Computed values

Hg3ZnSTe3 in R3m, biaxially strained by -1.2% in the (11-20) plane
functional: Stillinger-Weber (force field)
volume: 29.6 Å³/atom